DFT results

1. BiSbSe₂Cl₂ (space group Pm): DFT (LDA) enthalpy of mixing ΔH_mix from the P21/m end members SbSeCl and BiSeCl 0.541 meV atom⁻¹